formula  system  method  remark  out-of-plane electric field in the film (negative if it opposes the polarization) [MV/cm]
a shorted capacitor of polar (Pca21) Hf0.5Zr0.5O2 (001) between W(110) electrodes  8 cation planes thick, ordered alloy, bcc W strained to fit the film, abrupt single-domain model, polarization counted from cubic fluorite, with Al in place of all the outermost cations and 1/2 O removed for each outermost cation at its top interface, polarized toward the top interface  RPBE on r2SCAN+rVV10 geometries  not checked against measurements  0.8
a shorted capacitor of tetragonal (P4mm) BaTiO3 (001) between Co-ended CoAl(001) electrodes  17 cation planes thick, ending in BaO, CsCl-type CoAl strained to fit the film, abrupt single-domain model  self-consistent HSE06 on r2SCAN+rVV10 geometries  not checked against measurements; sensitive to spin; carriers spilled into the film in r2SCAN+rVV10, so barriers and fields reflect a pinned band edge, not the interface; a hybrid is unreliable in the metal  -3.2
shorted metal-ferroelectric-metal structure of Pca2_1 HfO2(001) with B-terminated TiB2(0001) as top and bottom electrodes  8 cation layers, mismatch taken up by straining the AlB2-type TiB2, abrupt interfaces, no domain walls, P = 0 taken at cubic fluorite  TASK on r2SCAN+rVV10 geometries  not checked against measurements  5.3
a shorted capacitor of polar (Pca21) Hf0.5Zr0.5O2 (001) between O-ended RuO2(100) electrodes  8 cation planes thick, ordered alloy, rutile RuO2 strained to fit the film, abrupt single-domain model, polarization counted from cubic fluorite, with 1/2 O removed and 1/2 F added for each outermost cation at its top interface, polarized away from the top interface  r2SCAN+rVV10  not checked against measurements; sensitive to spin  -6.6